Calculated properties

crystal, space group, functional, volume per atom [Å^3/atom]
orthorhombic bismuth iridate, Imma, r²SCAN, 12.5
trigonal Hf11C8Cl6, P3m1, r²SCAN, 16.0
rhombohedral Mg3Be2O2N2, R-3m, HSE, 8.3
Li4CoGa2, R-3m, r²SCAN, 14.0